Computed values

Q: What does HSE06 on r²SCAN geometries give for an O atom (bonded to 4 In; 3.26 Å from the defect) at interstitial H (charge -1; as H on metal; nearest metals Zn at 1.7 Å, In at 2.0 Å, Zn at 3.0 Å, In at 3.0 Å and Zn at 3.5 Å) in amorphous In-Ga-Zn oxide (In:Ga:Zn = 2:1:3) (remark: such values missed their lab check; a learned potential made the glass; usually not the lowest form at this charge; the sign means little, as η is near 1)?
A: The ¹⁷O quadrupole coupling constant (C_Q) is 1.56 MHz.

Q: What does HSE06 on r²SCAN+rVV10 geometries give for layered hexagonal (held flat) GaN with Mg on 2.08% of the cation sites and O on 2.08% of the anion sites (stress-free, one quasi-random Ga47MgN47O cell) (remark: not checked against measurements)?
A: The valence band top measured from that of the wurtzite phase, using anion alignment is 0.50 eV and the conduction band minimum relative to that of the wurtzite phase, anion-aligned is 0.01 eV.

Q: What does r²SCAN give for an O atom (bonded to 4 Ga; 3.13 Å from the defect) at interstitial H (charge +1; as a hydroxyl; nearest metals Ga at 2.5 Å, Zn at 2.6 Å, Ga at 2.8 Å, Ga at 3.4 Å and Zn at 3.5 Å) in a-Ga-Zn-O (cation ratio Ga:Zn = 5:1) (remark: such values missed their lab check; a learned potential made the glass; includes a lasting rearrangement of the glass)?
A: The ¹⁷O quadrupole coupling constant (C_Q) is -1.28 MHz and the asymmetry parameter η of the electric field gradient tensor is 0.21.

Task: estimate the rev-vdW-DF2 result for the reaction acac* → CH3CCHC(CH3)O* + O* on Al-terminated RuAl(100) (acac: acetylacetonate) (remark: not checked against measurements).
Answer: reaction energy with each species adsorbed separately -0.13 eV

Task: estimate the transition-state theory on r²SCAN+rVV10 result for MoCl5 adsorbed on a full inhibitor layer of butanethiol (bound by BuSH + OH* → C4H9S* + H2O; 5.7 per nm²), less one molecule per cell, on wurtzite-structure (B4) CoO(0001) with 5.7 bridging OH per nm², standing in for the native oxide of cobalt (1.40 nm² cell) (remark: not checked against measurements; it binds more strongly between the inhibitors; its electronic state is in doubt; rates may be too high at low temperature; the adsorbed precursor has a lower state, perhaps behind a barrier; the adsorbed precursor is ionized, so this holds only at about one per cell; with estimated vibrations).
Answer: activation energy of non-dissociative desorption at 400 °C (Arrhenius) 0.93 eV, log10 of the pre-exponential factor for molecular desorption in s⁻¹ at 400 °C 16.4, 250 °C rate constant for desorption as the intact molecule, as log10(k/s⁻¹) 7.4, 400 °C rate constant for desorption as the intact molecule, as log10(k/s⁻¹) 9.4 and 550 °C rate constant for desorption as the intact molecule, as log10(k/s⁻¹) 10.6

Q: What does r²SCAN+rVV10 give for the reaction MoCl5 → MoCl4* + Cl* at a full inhibitor layer of aniline (bound by aniline → C6H6N* + H*; 1.4 per nm²), less one molecule per cell, on SiO2 (amorphous, dried, strained exposed Si, 1.4 free OH/nm²) (1.45 nm² cell) (remark: not checked against measurements; one patch of a glass that a learned potential made; the slab has a lower form)?
A: The reaction energy from the separated reactants to the adsorbed products is -2.06 eV.

Q: What does HSE06 ΔSCF on r²SCAN geometries give for a Zn atom (with a share of the trapped electrons; neighbours O at 1.94, 1.99 and 2.03 Å; nearest metal In at 2.56 Å; 1.8 Å from the defect) at an O vacancy (charge 0; the missing O was bonded to 2 In and 2 Zn; nearest metals Zn at 1.8 Å, In at 1.9 Å, Zn at 2.2 Å, In at 2.5 Å and In at 2.9 Å) in amorphous phase of In-Ga-Zn-O with 2:1:2 cation stoichiometry (remark: not checked against measurements; a learned potential made the glass; it may ionize in a larger cell)?
A: The XPS chemical shift ΔEb of the Zn 2p level relative to its mean in the defect-free film is -0.29 eV.

Q: What does r²SCAN+rVV10 give for a Cl atom (bonded to Si, and to Si of the surface) of intact adsorbed SiMe2Cl2 on p(2×2) asymmetric-dimer reconstruction of clean Si(100) (coverage 0.85 per nm²) (remark: at best metastable, as a reacted form is lower)?
A: The length of the Cl–Si bond is 2.14 Å, the Cl–Si bond length to the surface is 2.50 Å and the vertical offset Δz from the highest non-H atom of the pre-adsorption surface is 1.6 Å.

Task: estimate the r²SCAN + T-matrix and Boltzmann transport result for a Fe(Si) center in 3C-SiC (charge -1, 5 unpaired electrons, no free-carrier scattering, 1e20 defects/cm³, 300 K, relaxation-time approximation) (remark: this method missed its lab check on dopants that give free carriers; the defect's scattering is probably a little low; leaves out scattering by the defect's spin or reorientation; may not be converged in the phonon mesh).
Answer: phonon frequency f_50 at 50% of the accumulated κph 2.7 THz and Λph at 50% cumulative κph 1100 nm

Task: estimate the LAK on r²SCAN geometries result for an O atom (bonded to 1 In and 2 Ga; 3.77 Å from the defect) at an O vacancy (charge +2; the missing O was bonded to 3 In and 1 Ga; nearest metals In at 2.1 Å, Ga at 2.3 Å, In at 2.5 Å, In at 3.0 Å and Ga at 3.3 Å) in amorphous InGaZnO4 (remark: such values missed their lab check; a learned potential made the glass; includes a lasting rearrangement of the glass).
Answer: ¹⁷O quadrupole coupling constant (C_Q) 4.82 MHz

Task: estimate the PBE0-D4//rev-vdW-DF2 result for solid C3H6Cl6Ge3 (SMILES [Cl][Ge]1([Cl])[CH2][Ge]([Cl])([Cl])[CH2][Ge]([Cl])([Cl])[CH2]1) (molecular crystal, space group P-1, 2 formula units per primitive cell, hypothetical packing copied from the Si analogue) (remark: the same calculation in rev-vdW-DF2 missed its lab check on differences between like compounds).
Answer: sublimation energy excluding zero-point and thermal contributions 115.9 kJ mol⁻¹, molar sublimation enthalpy Δ_subH_m(298 K) 111.2 kJ mol⁻¹ and D4 London dispersion contribution to the sublimation energy (no vibrations) 123.7 kJ mol⁻¹

Q: What does r²SCAN+rVV10 on rescaled rev-vdW-DF2 geometries give for C in place of one N atom 0.8 Å below the N-terminated ε-TaN(10-11) surface (remark: the same calculation in rev-vdW-DF2 missed its lab check on pure metals)?
A: The substitution energy (C taken from gaseous CH4 minus 2 H2, N returned to gaseous NH3 minus 3/2 H2) is 2.27 eV.

Task: estimate the r²SCAN result for Si3Ge in the P-4m2 structure with 3.12% substitution of Ge by Sn (3.8×10²⁰ cm⁻³) (ordered alloy, periodic array of neutral dopants, at the undoped r2SCAN lattice) (remark: not checked against measurements).
Answer: average linear lattice expansion if the cell were free to relax 0.126 %, eigenstrain along the c axis 0.132 %, strain ⊥ c expected on cell optimisation 0.124 %, relative change in lattice parameter per unit dopant concentration 3.36 Å^3 and calculated bandgap shift caused solely by the dopants' lattice strain 0.008 eV

Task: estimate the rev-vdW-DF2//r²SCAN+rVV10 result for the reaction MoO2Cl2 → MoO2Cl* + Cl* (dissociative adsorption) on bare monoclinic HfO2(-111) (1.31 nm² cell) (remark: not checked against measurements).
Answer: adsorption energy prior to reaction, negative for binding -2.51 eV, reaction energy with the separated reactants as the zero of energy, to the product -2.51 eV and energy of reaction from isolated reactants to product, at the best site identified -2.63 eV

Q: What does rev-vdW-DF2 give for 4L-MoS2 with the stacking sequence AbA-CaC-AbA-BaB (sites lettered from the bottom, anions in capitals) (remark: not checked against measurements)?
A: The interlayer distance between the facing atomic planes of layers 1 and 2 from the bottom is 3.019 Å, the interlayer distance between the facing atomic planes of layers 2 and 3 from the bottom is 3.018 Å and the interlayer distance between the facing atomic planes of layers 3 and 4 from the bottom is 3.041 Å.

Task: estimate the rev-vdW-DF2 result for Nb(CH3)Cl2 adsorbate on NbSi2(10-12), Si-terminated (remark: the surface itself rearranges).
Answer: r_max(C–H), adsorbate-internal bonds 1.12 Å and r_max(Nb–Cl), adsorbate-internal bonds 2.51 Å